Simulation summary

We ran r²SCAN on Ag₄Ga₂Al₃ intermetallic (P3m1) and found that its Re ε_r at 633 nm wavelength is -37 and its absorptive part ε_2 of the complex permittivity for 633 nm light is 22.

When Y5IrSe4 (I4/mmm) is calculated with r²SCAN, the Re ε_r at 633 nm wavelength is 2.4 and the absorptive part ε_2 of the complex permittivity for 633 nm light is 4.9.

We ran r²SCAN on SmAuGe (samarium gold germanide) (P6₃mc) and found that its Re ε_r at 633 nm wavelength is -7.1 and its absorptive part ε_2 of the complex permittivity for 633 nm light is 34.

We ran r²SCAN on SrNi₂Cu intermetallic (R3m) and found that its Re ε_r at 633 nm wavelength is -2.5 and its absorptive part ε_2 of the complex permittivity for 633 nm light is 15.

We ran r²SCAN on Sc₄Co₂NiGa intermetallic (R3̄m) and found that its Re ε_r at 633 nm wavelength is 4.8 and its absorptive part ε_2 of the complex permittivity for 633 nm light is 15.

When CuAsS (R3̄m) is calculated with r²SCAN+rVV10, the Re ε_r at 633 nm wavelength is 2.0 and the absorptive part ε_2 of the complex permittivity for 633 nm light is 3.1.

We ran r²SCAN on MgPd₄Pt₄ intermetallic (I4/mmm) and found that its Re ε_r at 633 nm wavelength is -19 and its absorptive part ε_2 of the complex permittivity for 633 nm light is 18.

We ran r²SCAN on La8NiCu2 (C2/m) and found that its Re ε_r at 633 nm wavelength is -11 and its absorptive part ε_2 of the complex permittivity for 633 nm light is 24.